First-principles data

1. scandium indium nitride (Sc₅InN₆) (space group C2/m): HSE06 calculated energy band gap 1.4 eV